DFT results

crystal & symmetry & method & remark & net magnetic moment [μB/atom] \\
\hline
Bi$_2$Ge$_5$Te$_8$ & P$\bar{3}$m1 & r2SCAN+rVV10 & - & 0.00 \\
double perovskite Sc$_2$MnNiO$_6$ & - & r2SCAN+U & the magnetic order is undecided & 0.50 \\
CuHfSiSb & P4/nmm & r2SCAN meta-GGA & - & 0.00 \\
KNi2P2 & C2/m & r2SCAN meta-GGA & - & 0.00 \\
TcK$_2$I$_6$ & Fm$\bar{3}$m & r2SCAN+rVV10 & - & 0.00 \\
PbNa$_2$F$_4$ & Fd$\bar{3}$m & r2SCAN meta-GGA & - & 0.00 \\
SnZrSeS$_2$ & Pnma & r2SCAN+rVV10 & - & 0.00 \\
Ga$_2$CuLi & Fm$\bar{3}$m & r2SCAN meta-GGA & - & 0.00 \\
Sn$_2$CaP$_2$ & P6$_3$/mmc & r2SCAN meta-GGA & - & 0.00 \\
Ta2WC2Te2 & P-3m1 & r2SCAN+rVV10 & - & 0.00 \\
LiCoSn & F-43m & DFT (PBE) & - & 0.00 \\
PbCrO$_4$B & Pnma & r2SCAN meta-GGA & - & 0.00 \\